Computed values

Crystal & Space group & Method & Bulk modulus [GPa] \\
\hline
SrPtIn & Pnma & r²SCAN+rVV10 & 74 \\
Ag2ZnSiTeS3 & Cm & r²SCAN+rVV10 & 64 \\
Hf3Zn3O & Fd-3m & r²SCAN+rVV10 & 148 \\
CuInSiS4 & I-4 & r²SCAN+rVV10 & 49 \\